Within r²SCAN+U+rVV10, TiVO4 in Pc is found to have a theoretical band gap of 1.24 eV.